Simulation summary

Al5Cu4Ir in P4/mmm, tetragonal by vdW-DF3-opt1 → density of electronic states g(E) within roughly 0.2 eV on either side of the Fermi level 0.296 states/eV per atom